an antiparallel bilayer of Bi2Se3 on InSe in AbbA CbAcB stacking (sites lettered from the bottom, anions in capitals, strained to a common lattice) was studied in r2SCAN+rVV10 (remark: not checked against measurements), where its energy relative to AbbA BaCbA stacking equals -6.22 meV per unit cell, its interlayer spacing between the facing atomic planes equals 2.964 Å, its electrostatic potential step (vacuum above minus below) equals -0.3 mV, its interlayer shear mode of rigid layers equals 12.7 cm-1, its interlayer breathing mode of rigid layers equals 20.1 cm-1 and its electron transfer from the lower layer to the upper equals 0.86 ×10¹² cm⁻².